{"formula": "hexagonal aluminum nitride (AlN)", "sg": "P63mc, No. 186", "case": "glide on (0001) with slip vector 1/3[1-100], glide-set plane, n-type with a carrier density of 10×10²⁰ cm^-3", "xc": "r2SCAN", "magnitude of the slip vector [angstrom]": 1.794}